NaBaVO4 (Cmcm, No. 63); r²SCAN; E_f -2.79 eV per atom
H2SiB2O4 (I-42d); PBE; E_f -1.78 eV per atom
CuMnP2S6 (C2, No. 5); r2SCAN+rVV10; E_f -0.46 eV per atom
luberoite (Pt5Se4); r²SCAN; E_f -0.38 eV per atom; vs lab value: formation enthalpy -241.67 kJ/mol
Na2ThF6 (P-62m, No. 189); HSE06; E_f -3.70 eV per atom
Y4Ir3 (I-43d, No. 220); PBE; E_f -0.71 eV per atom
Ag3PSe4 (Pmn2_1, No. 31); r²SCAN; E_f -0.16 eV per atom
zinc-blende MgSe (F-43m); r2SCAN+rVV10; E_f -1.45 eV per atom; vs lab value: MgSe (NaCl type (B1), Fm-3m): formation enthalpy -272 kJ/mol (298 K)
K3CoF6 (P21/c); r²SCAN; E_f -2.76 eV per atom
Cs5Au3TeO3 (P-3m1, No. 164); r²SCAN; E_f -0.96 eV per atom
TmNiBeB (P2_12_12_1, No. 19); PBE; E_f -0.36 eV per atom
K4MgZnSn2 (C2/m, No. 12); r²SCAN; E_f -0.25 eV per atom
K2ScH4 (I4/mmm, No. 139); r²SCAN; E_f -0.34 eV per atom
stannite Ag2ZnSnS4, ISPIN = 1; r²SCAN; E_f -0.48 eV per atom
KLuHgF6 (Imm2); r²SCAN; E_f -3.15 eV per atom
CuCr5S8 (Cm, No. 8); r²SCAN; E_f -0.95 eV per atom
RbScSiO4 (R-3, No. 148); r²SCAN; E_f -3.08 eV per atom
antifluorite Na2O; r2SCAN+rVV10; E_f -1.38 eV per atom; vs lab value: formation enthalpy -414.22 kJ/mol, or -1.431 eV/atom (298.15 K)
LiGaI3 (P6_3/mcm, No. 193); r2SCAN+rVV10; E_f -0.84 eV per atom
SrIrGa (Imma); r²SCAN; E_f -0.44 eV per atom
SrPbSe2 (R-3m, No. 166); r2SCANh; E_f -1.53 eV per atom
Pd2PtAg (R-3m, No. 166); r²SCAN; E_f -0.03 eV per atom
BaSF (C2/m); r2SCAN+rVV10; E_f -2.98 eV per atom
Co3Ge2 (C2/m); r²SCAN; E_f 0.22 eV per atom
LuScFe6B4 (P6/mmm, No. 191); r²SCAN; E_f -0.28 eV per atom
KB5O6(OH)4 (Aea2, No. 41); r2SCAN+rVV10; E_f -2.11 eV per atom
double perovskite Ba2TmNbO6; r²SCAN; E_f -3.45 eV per atom
Mo2ZnN (P63/mmc); PBE; E_f -0.10 eV per atom
VClF2 (I4_1/amd, No. 141); r²SCAN; E_f -2.73 eV per atom
Na2Cu2Si4O11 (P-1, No. 2); PBE; E_f -2.15 eV per atom
Cs3RbTe (Pm-3m, No. 221); PBE; E_f -0.55 eV per atom
Sc2InGa (P4/mmm, No. 123); r²SCAN; E_f -0.59 eV per atom